Q: What does PET-OMAD-S (machine-learned potential) give for BaPt2As2 (I4/mmm)?
A: The energy of formation is -0.72 eV/atom.

Task: estimate the PET-OMAD-S (machine-learned potential) result for In4AlPSb4 (R3m).
Answer: lowest optical phonon at the zone centre (negative if imaginary) 27.60 cm⁻¹

Q: What does DFT (r2SCAN) give for BAl2N3 (Cc) (-2% biaxial strain in the (100) plane)?
A: The energy relative to the unstrained cell is 13.84 meV/atom and the mean in-plane stress, positive in tension is -13.13 GPa.

Q: What does DFT (r2SCAN) give for RbK2InCl4 (P2/m) (-1.5% biaxial strain in the (001) plane)?
A: The calculated smallest direct gap is 3.839 eV.

Task: estimate the DFT (r2SCAN) result for Sb3AlN3P (P3m1) (remark: doubtful: two programs disagree under PBEsol).
Answer: volume 21.0 Å³/atom

Q: What does OFR2 give for Ba2CuPtGe6 (Amm2)?
A: The volume is 20.9 Å³/atom.

Task: estimate the PET-OMat-S (machine-learned potential) result for RhSi2 (Fm-3m).
Answer: volume 15.3 Å³/atom

Q: What does DFT (PBEsol) give for Ag4Au2TaNbSe3S5 (Pm)?
A: The energy of formation is -0.42 eV/atom.

Q: What does HISS give for NaSrRhF6 (P312) (remark: doubtful)?
A: The mean electron mass is 4.18 m_e.

Task: estimate the r2SCAN+SOC result for Co3Ni (Pm-3m) (at 4.5 GPa).
Answer: net moment 1.54 μB/atom

Q: What does MS2 give for half-Heusler CoNbSb (on the lattice of CoZnSb)?
A: The density of states within about 0.2 eV of the Fermi level is 1.123 states/eV per atom, the mean Fermi velocity is 2.744 10⁵ m/s and the largest spin moment on one atom is 0.000 μB.

Q: What does DFT (r2SCAN) give for InGa2AlAsP3 (Cm)?
A: The mean distance from P to its 4 nearest neighbours is 2.423 Å and the mean distance from As to its 4 nearest neighbours is 2.476 Å.